Calculated properties

cubic Cu6PaO8Cl in Fm-3m, no. 225 by r2SCAN => theoretical lowest direct bandgap 0.96 eV, theoretical E_g (with SOC) 0.81 eV
monoclinic Na2YRhO4 in P2/m, no. 10 by HSE06 => theoretical lowest direct bandgap 2.90 eV, theoretical E_g (with SOC) 2.90 eV